First-principles data

An In atom (bonded to 5 O; 3.08 Å from the defect) at interstitial H (charge +1; as a hydroxyl; nearest metals Ga at 2.2 Å, Zn at 2.3 Å, Zn at 2.4 Å, In at 3.1 Å and Ga at 3.1 Å) in underdense amorphous InGaZnO₄ of density 4.75 g/cm³ was studied in HSE06 on r²SCAN geometries (remark: such values missed their lab check, which had only other elements; a learned potential made the glass; includes a lasting rearrangement of the glass), where its quadrupole coupling C_Q of ¹¹⁵In equals -220 MHz.